DFT results

r2SCAN run on copper(I) iodide (CuI) [F-43m, no. 216], sheared along [1-10] on (111), cell otherwise free to relax finished: length of the most stretched Cu–I bond at 17.5% shear strain = 2.625 Å, length of the most stretched Cu–I bond at 21% shear strain = 2.636 Å, length of the most stretched Cu–I bond at 24.5% shear strain = 2.648 Å, length of the most stretched Cu–I bond at 28% shear strain = 2.661 Å, length of the most stretched Cu–I bond at 31.5% shear strain = 2.679 Å, length of the most stretched Cu–I bond at 35% shear strain = 2.701 Å